{"formula": "cubic Co₈MnS₈", "sg": "No. 225", "xc": "r²SCAN", "mean net atomic charge of Co from Bader analysis [e]": 0.57, "mean net atomic charge of Mn from Bader analysis [e]": 1.22, "mean net atomic charge of S from Bader analysis [e]": -0.73}